First-principles data

## cubic Ca₃Ni₄Zn₄ (space group I4̄3m)
r2SCAN results
mean Bader charge (Ca): 1.35 e
mean Bader charge (Ni): -0.58 e
mean Bader charge (Zn): -0.43 e

## tetragonal Ca₄AgZn (space group P4/mmm)
r2SCAN results
mean Bader basin volume (Ca): 19.9 Å³
mean Bader basin volume (Ag): 51.1 Å³
mean Bader basin volume (Zn): 52.2 Å³